Simulation summary

When transition state 2 in the H3PO4-induced rupture of the Si-C bond in Si(OH)2F-CH3 (cluster representing a low-k organosilicate) in water (3 further explicit waters, etchant at 1 mol/L, associative path; at this point: Si-C breaks and 2 H transfers) is calculated with B3LYP-D4/C-PCM, the Si–C(leaving group) distance is 2.035 Å and the imaginary frequency (absolute value) is 1134 cm⁻¹.